SnPtS₂Se₂ [No. 12] by PBE+D3(BJ) -> electronic density of states near the Fermi level (within about 0.2 eV) 0.057 states/eV per atom
CsCl-type LuIr, +1% biaxial strain in the (001) plane, other dimensions held by r2SCAN (remark: doubtful) -> electronic density of states near the Fermi level (within about 0.2 eV) 0.192 states/eV per atom, average vF 2.352 10⁵ m/s
TaVS₅ [No. 6], at 10 GPa by PBE -> electronic density of states near the Fermi level (within about 0.2 eV) 0.538 states/eV per atom
orthorhombic NiGe, +0.8% biaxial strain in the (001) plane by PBEsol -> electronic density of states near the Fermi level (within about 0.2 eV) 0.285 states/eV per atom